First-principles data

At the r2SCAN level, Nb₂GaLuO₈ (Cm) shows a density of 5.663 g/cm³, a mean distance to the nearest neighbour of 1.921 Å, a lattice constant a of 12.89 Å, a lattice constant b of 3.873 Å, a lattice constant c of 6.858 Å and a β of the conventional cell of 106.9 °.
At the r2SCAN level, LuScGe2O7 (C2) shows a density of 5.576 g/cm³, a mean distance to the nearest neighbour of 1.819 Å, a lattice constant a of 6.732 Å, a lattice constant b of 8.803 Å, a lattice constant c of 4.903 Å and a β of the conventional cell of 102.0 °.
According to PBEsol, half-Heusler NiTiSi has a density of 5.327 g/cm³, a mean distance to the nearest neighbour of 2.389 Å, a lattice constant a of 5.517 Å and a mean distance from the Si site to its 4 nearest neighbours of 2.389 Å.
At the rVV10 level, GdFClI (R3m) shows a density of 5.522 g/cm³, a mean distance to the nearest neighbour of 2.720 Å, a lattice constant a of 4.085 Å, a lattice constant c of 21.14 Å and a mean distance from the Gd site to its 3 nearest neighbours of 2.358 Å.
At the HSE06 level, ordered Al₀.₅In₀.₅P₀.₅As₀.₂₅Sb₀.₂₅ (P1) shows a density of 4.405 g/cm³, a mean distance to the nearest neighbour of 2.470 Å, a lattice constant a of 5.905 Å, a lattice constant b of 5.909 Å, a lattice constant c of 7.158 Å and a mean distance from In to its 4 nearest neighbours of 2.643 Å.
According to r2SCAN, CuAuZn₂ (P4/mmm) has a density of 11.56 g/cm³, a mean distance to the nearest neighbour of 2.600 Å, a lattice constant a of 3.102 Å, a lattice constant c of 5.843 Å and a mean distance from the Zn site to its 12 nearest neighbours of 2.755 Å.
According to r2SCAN, cubic zirconia (Fm-3m) has a density of 6.199 g/cm³, a mean distance to the nearest neighbour of 2.205 Å, a lattice constant a of 5.092 Å and a shortest distance from Zr to another atom of 2.205 Å. Measurements on it find a density of 5.9 g/cm³ (cubic, stabilised with CaO) and a = 5.08 Å (fluorite).
At the r2SCAN level, PbNiCu₂O₄ (P2/m) (remark: not the ground state) shows a density of 7.290 g/cm³, a mean distance to the nearest neighbour of 1.887 Å, a lattice constant a of 5.496 Å, a lattice constant b of 3.286 Å, a lattice constant c of 6.070 Å and a β of the conventional cell of 108.3 °.